Simulation summary

Compound, Symmetry, Case, Method, Computed band gap [eV]
BiCaCu, P4/nmm, "(100) face, 11.3 Å film", DFT-LDA, 0.00